crystal  symmetry  case  experiment  method  remark  result
Au1 Cu1 Nb2 Si4  No. 115  lattice parameters set to Zr2AuCuSi4 values  -  GGA-PBE  -  density of states within about 0.2 eV of the Fermi energy 0.228 states/eV per atom
ordered W0.5Mo0.5S3  -  2D slab  -  GGA-PBEsol  -  density of states within about 0.2 eV of the Fermi energy 0.320 states/eV per atom
MnFeAlAs  P21  -1% uniaxial strain along [100]  -  LAK  -  density of states within about 0.2 eV of the Fermi energy 0.468 states/eV per atom; near-E_F spin polarization -9.07 %; largest local magnetic moment (spin contribution) 2.850 μ_B
La1 Sc1  No. 123  (001) plane strained biaxially by -1%  -  optB88-vdW  -  density of states within about 0.2 eV of the Fermi energy 1.144 states/eV per atom; mean carrier speed at the Fermi energy 3.783 10⁵ m/s; elastic strain energy 0.583 meV atom⁻¹; mean biaxial stress (tension positive) -0.371 GPa
Mg3 Pt1 Se2 Te2  No. 47  -  -  GGA-PBE  -  density of states within about 0.2 eV of the Fermi energy 0.339 states/eV per atom
L12 Pt3Pb  Pm-3m  -  -  GGA-PBEsol  -  density of states within about 0.2 eV of the Fermi energy 0.282 states/eV per atom; isotropic shear modulus μ (Hill approximation) 52.51 GPa; E_VRH 145.2 GPa; elastic stiffness coefficient c11 257.5 GPa; elastic stiffness coefficient c12 180.2 GPa; elastic stiffness coefficient c44 64.51 GPa
B1 N2 Sc1  No. 166  -  -  vdW-DF-cx  doubtful  density of states within about 0.2 eV of the Fermi energy 0.156 states/eV per atom
In1 Ni4  No. 187  lattice parameters set to Cu4In values  -  GGA-PBEsol  -  density of states within about 0.2 eV of the Fermi energy 1.698 states/eV per atom; near-E_F spin polarization -68.70 %; largest local magnetic moment (spin contribution) 0.761 μ_B
Ni1 Re1 S4  No. 10  -  -  GGA-PBEsol  -  density of states within about 0.2 eV of the Fermi energy 0.513 states/eV per atom
C2 Mo1 Nb1  No. 25  (001) plane strained biaxially by +0.5%  -  r²SCAN  -  density of states within about 0.2 eV of the Fermi energy 0.615 states/eV per atom; mean carrier speed at the Fermi energy 3.703 10⁵ m/s; elastic strain energy 1.209 meV atom⁻¹; mean biaxial stress (tension positive) 3.377 GPa
ordered Zn0.5Hg0.5Se  No. 123  at 1.5 gigapascals  -  LAK  -  density of states within about 0.2 eV of the Fermi energy 0.298 states/eV per atom; mean carrier speed at the Fermi energy 6.103 10⁵ m/s
Au2 Mn1  No. 139  -  ordered moment 3.04 μB (tetragonal, for Mn, 290 K)  GGA-PBEsol  -  density of states within about 0.2 eV of the Fermi energy 0.312 states/eV per atom; mean carrier speed at the Fermi energy 8.005 10⁵ m/s; near-E_F spin polarization -1.38 %; largest local magnetic moment (spin contribution) 3.787 μ_B; isotropically averaged Drude plasma energy 6.442 eV; in-plane Drude plasma frequency 6.561 eV
Ag3 In1  No. 164  -  -  LAK  doubtful  density of states within about 0.2 eV of the Fermi energy 0.285 states/eV per atom; mean carrier speed at the Fermi energy 11.97 10⁵ m/s
Co2 Cu1 Nb1  No. 156  -  -  GGA-PBEsol  -  density of states within about 0.2 eV of the Fermi energy 0.919 states/eV per atom; mean carrier speed at the Fermi energy 3.070 10⁵ m/s; near-E_F spin polarization -48.50 %; largest local magnetic moment (spin contribution) 1.642 μ_B
eta-AuSn4  Ccce  +1% biaxial strain in the (001) plane, other dimensions held  -  GGA-PBEsol  -  density of states within about 0.2 eV of the Fermi energy 0.452 states/eV per atom; elastic strain energy 1.778 meV atom⁻¹; mean biaxial stress (tension positive) 1.377 GPa
Pt2Mo-type VNi2  -  [100] axis strained uniaxially by +4.5%  -  GGA-PBEsol  -  density of states within about 0.2 eV of the Fermi energy 0.881 states/eV per atom; mean carrier speed at the Fermi energy 3.073 10⁵ m/s; elastic strain energy 9.557 meV atom⁻¹; uniaxial stress (tension positive) 5.086 GPa
Ga3 La1 Te4  No. 97  -  -  r2SCAN+rVV10  -  density of states within about 0.2 eV of the Fermi energy 0.363 states/eV per atom
Co1 O6 Pb2 Re1  No. 87  -  -  r²SCAN  doubtful  density of states within about 0.2 eV of the Fermi energy 0.313 states/eV per atom; near-E_F spin polarization -98.22 %; largest local magnetic moment (spin contribution) 2.583 μ_B
HfVNb2N4  P2/m  +0.8% biaxial strain in the (100) plane  -  r²SCAN  -  density of states within about 0.2 eV of the Fermi energy 0.580 states/eV per atom; elastic strain energy 1.724 meV atom⁻¹; mean biaxial stress (tension positive) 3.536 GPa
Hf3 S2 Se3 Te1  No. 156  (0001) plane strained biaxially by +2.4%  -  rev-vdW-DF2  -  density of states within about 0.2 eV of the Fermi energy 0.100 states/eV per atom; elastic strain energy 10.77 meV atom⁻¹; mean biaxial stress (tension positive) 2.995 GPa
Ca1 Cd1 O2  No. 123  lattice parameters set to CaCuO2 values  -  vdW-DF-cx  doubtful: the k-mesh, or the interpolation on it, may be too coarse  density of states within about 0.2 eV of the Fermi energy 0.138 states/eV per atom
Li2 O2 Ta1  No. 164  under +1.5% shear between [010] and [100]  -  GGA-PBEsol  -  density of states within about 0.2 eV of the Fermi energy 0.169 states/eV per atom; elastic strain energy 0.274 meV atom⁻¹; shear stress 0.663 GPa
C1 Ge1 Si1 Sn1  No. 160  (10-10)-plane biaxial strain: +2.4%, cell clamped out of plane  -  GGA-PBE  -  density of states within about 0.2 eV of the Fermi energy 0.252 states/eV per atom; elastic strain energy 12.31 meV atom⁻¹; mean biaxial stress (tension positive) 4.141 GPa
W3Ta3PtAg  Pmmm  -2.25% biaxial strain in the (001) plane, other dimensions held  -  vdW-DF  -  density of states within about 0.2 eV of the Fermi energy 0.809 states/eV per atom